Calculated properties

[PBEsol on r²SCAN geometries] Cu (space group Fm-3m, #225), Ni_Cu at the (111) extrinsic stacking fault (remark: not checked against measurements): E_seg at the site nearest the fault plane, negative for binding = 0.016 eV, E_seg at the most stable site near the fault, negative for binding = 0.008 eV
[HSE06 on r²SCAN geometries (VASP)] AlN (space group F-43m), B on Al's site at the intrinsic stacking fault on (111), charge 0 (remark: not checked against measurements): E_seg at the site nearest the fault plane, negative for binding = -0.073 eV
[rev-vdW-DF2] one Sn atom filling a monovacancy 1.2 Å beneath the Rh(110) surface (remark: this method missed its lab check on pure metals; reference state: run without spin, though it may be magnetic): segregation energy ΔE_seg referenced to a like site 5.2 Å beneath the surface (negative values favour this site) = -0.66 eV
[RPBE on r²SCAN geometries] Ru (space group P63/mmc), interstitial N at the coherent twin boundary on (10-12) (remark: not checked against measurements): E_seg at the most favorable fault site, negative for attraction to the fault = -0.995 eV
[PBEsol on rescaled r²SCAN geometries (VASP)] Ge (space group P6₃/mmc, #194), Sb_Ge at the (0001) I3 (T2) stacking fault, charge +1 (remark: not checked against measurements): E_seg at the site nearest the fault plane, negative for binding = 0.008 eV
[PBEsol on r²SCAN geometries] BN (space group F-43m, #216), Tl substituting for B at the (111) coherent twin boundary, a rotation twin, charge 0 (remark: not checked against measurements): E_seg at the site nearest the fault plane, negative for binding = -0.252 eV, E_seg at the most stable site near the fault, negative for binding = -0.245 eV
[HSE06 on r²SCAN geometries (VASP)] SiC (space group P6₃mc, #186), one Sc atom in place of Si at a (4,4) stacking fault (quadruple Shockley type) on the (0001) plane, 4H polytype, Zhdanov numbers counted towards the Si face, charge -1 (remark: not checked against measurements; uncertain by about 0.01 eV from the potential step across the fault): energy change on moving the guest from a bulk cubic site on its lower-energy side of the polar fault to the site nearest the fault plane (negative if bound) = 0.370 eV, energy change on moving the guest from a bulk cubic site on its lower-energy side of the polar fault to the lowest-energy site near the fault (negative if bound) = 0.149 eV
[RPBE on rescaled rev-vdW-DF2 geometries] O in place of one Co atom 3.0 Å below the Co/Si-terminated CoSi(100) surface, O relaxes off the site (remark: the same calculation in rev-vdW-DF2 missed its lab check on pure metals; run without spin, though it may be magnetic): segregation energy ΔE_seg referenced to a like site 4.3 Å beneath the surface (negative values favour this site) = -0.39 eV